Computed values

| Formula | Space group | Case | Theory | Remark | Result | experiment |
|---|---|---|---|---|---|---|
| 3C-carborundum | F-43m, #216 | -2% biaxial strain in the (001) plane | SCAN | - | E_strained − E_unstrained 12.54 meV/atom; direction-averaged in-plane stress σ_ip (positive for tension) -9.853 GPa | - |
| wurtzite indium monophosphide | - | - | PBEsol | - | minimum optical phonon frequency ω_min at the Γ point (imaginary modes negative) 50.14 1/cm | - |
| trigonal AlGa2As3 | P3m1, #156 | - | HSE06@PBE | - | computed electronic band gap 1.27 eV | - |
| orthorhombic Ge3Si11 | Imm2, #44 | at 3 GPa | PBEsol | - | volume per atom 19.9 Å3/atom | - |
| Ga2In2SSe3 | - | two-dimensional structure, -1.5% biaxial strain in its plane | RPBE | doubtful | ionisation energy 5.68 eV | - |
| Ba2TiSnO6 | Amm2 | +2.4% uniaxial strain along [100] | rigid-ion Morse (force field) | doubtful | volume per atom 13.6 Å3/atom | - |
| monoclinic PdPt3GeSi3 | Pm, #6 | +3% biaxial strain in the (100) plane | revTPSS | - | computed electronic band gap 0.00 eV | - |
| InGaSbAs | R3m | - | PBEsol | - | density of states within about 0.2 eV of the Fermi energy 0.109 states/eV per atom | - |
| tetragonal Ru2NbTa | P4/mmm, #123 | - | PBE | without LO-TO splitting | maximum zone-center phonon frequency (no LO-TO splitting) 199 1/cm | - |
| hexagonal ReWTe4 | P-6m2, #187 | at 3 GPa | r2SCAN+rVV10 | - | density of states within about 0.2 eV of the Fermi energy 0.515 states/eV per atom | - |
| Cs2BaSnBr2Cl4 | I4/mmm | - | PBEsol | - | volume per atom 39.5 Å3/atom | - |
| tetragonal SnGeO2 | P4/nmm, #129 | - | rVV10 | - | B_0 43 GPa | - |
| Mn2Sb | P4/nmm | spins alternating (110) planes | PBEsol | - | crystallographic density D_x 8.328 g/cm^3; average nearest-neighbour interatomic distance 2.586 Å | Mn2Sb (tetragonal, P4/nmm): density 7 g/cm³ (298 K) |
| trigonal Ni3Co5SiGe3 | P3m1, #156 | - | PBEsol | - | lattice parameter a 3.928 Å; c 9.919 Å; crystallographic density D_x 8.979 g/cm^3; average nearest-neighbour interatomic distance 2.330 Å | - |
| hexagonal NiScMg2 | P6_3cm, #185 | - | PBE | - | lattice parameter a 7.914 Å; c 8.230 Å | - |
| rhombohedral ZrHfC2 | R-3m, #166 | - | r2SCAN | - | density of states within about 0.2 eV of the Fermi energy 0.124 states/eV per atom | - |
| TiWN2 | P-6m2 | +2% biaxial strain in the (0001) plane, other dimensions held | rev-vdW-DF2 | doubtful: the average over energy may be far from the value at the Fermi level itself, and can even change the other way | density of states within about 0.2 eV of the Fermi energy 0.484 states/eV per atom | - |
| monoclinic Ga2Al2P3As | Pm, #6 | at 1.5 GPa | GW (G0W0 from PBE) | - | computed lowest direct band-gap energy E_dir 2.144 eV | - |
| orthorhombic Ge3Zr2TiO9 | Amm2, #38 | - | PBEsol | - | minimum optical phonon frequency ω_min at the Γ point (imaginary modes negative) -217.3 1/cm | - |
| rocksalt potassium fluoride | - | -2% uniaxial strain along [001] | revPBE+D3(BJ) | - | CBM effective mass 0.56 mₑ | - |
| monoclinic Al3In3P4As2 | Cm, #8 | +1.6% biaxial strain in the (010) plane | HSE06@PBE | - | computed lowest direct band-gap energy E_dir 1.908 eV | - |
| orthorhombic ZrHfN2 | Pmmn, #59 | -2% biaxial strain in the (001) plane | r2SCAN | - | d_max from Hf to its first coordination shell 2.249 Å; (001) out-of-plane strain 1.076 % | - |
| rhombohedral AlInO3 | R3c, #161 | - | PBE | - | minimum optical phonon frequency ω_min at the Γ point (imaginary modes negative) 140.1 1/cm | - |
| hexagonal MoAsBr | P-6m2, #187 | - | rev-vdW-DF2 | - | lattice parameter a 3.176 Å; c 13.71 Å; crystallographic density D_x 6.952 g/cm^3; average nearest-neighbour interatomic distance 2.626 Å | - |